| Formula | Space group | System | experiment | Method | Result |
|---|---|---|---|---|---|
| Ca3Ir4Ge4 | I-43m, No. 217 | - | - | r2SCAN meta-GGA | minimum Grüneisen parameter of zone-center modes above 50 cm⁻¹ 0.33; mode Grüneisen parameter γi for the highest zone-centre optical mode 2.40; pressure coefficient of the highest zone-center phonon frequency 5.58 cm⁻¹ per GPa; highest Γ-point phonon frequency without LO–TO splitting 306 cm^-1; pressure-induced shift rate of the highest-frequency Raman peak 5.58 cm⁻¹ per GPa; bulk modulus B under hydrostatic conditions 132 GPa |
| ordered inverse spinel manganese orthotitanate | - | - | ordered moment = 4.8 μB (α, for Mn, Mn II and Mn III sites, neutron diffraction); Mn2TiO4 (β, Fd-3m): saturation moment per atom = 0.071 μB | r2SCAN meta-GGA | highest magnetic moment on any atom 4.10 μ_B; magnetization 0.00 T; energy by which FM order is favored over the best competing order -72 meV per magnetic atom |
| CoPtAsO6 | P312 | temperature: 300 | - | Boltzmann equation in the hybrid HSE06 | average κL at 300 K (HSE06, BTE) 34.59 W/m-K; min. principal κL (300 K, BTE, HSE06) 32.75 W/m-K; lattice thermal conductivity anisotropy ratio κ_max/κ_min at 300 K (BTE, HSE06) 1.08; HSE06-BTE average phonon linewidth normalized by frequency at 300 K 0.73 %; coherence fraction κC/κL at 300 K (HSE06, BTE) 0.66 % |
| cubic antiperovskite Ca3BiN | - | temperature: 300, grain: 50, mass of: Bi, mass: 118.7 | - | Boltzmann equation in r2SCAN, with Bi's mass set to 118.7 | average lattice thermal conductivity at 300 K (BTE, r2SCAN) with the atomic mass of one element changed 6.87 W/m-K; largest principal value of the r2SCAN BTE lattice thermal conductivity tensor at 300 K with the mass of one element artificially altered 6.87 W/m-K; r2SCAN BTE phonon thermal conductivity κph in the direction of poorest heat conduction at 300 K, with one element assigned a different mass 6.87 W/m-K; lattice thermal conductivity anisotropy κ_max/κ_min at 300 K with one element's mass changed (BTE, r2SCAN) 1.00; isotopically pure average lattice thermal conductivity at 300 K (r2SCAN, BTE, one element's mass changed) 6.98 W/m-K; average phonon linewidth-to-frequency ratio at 300 K from the r2SCAN Boltzmann transport equation with the mass of one element modified 1.83 % |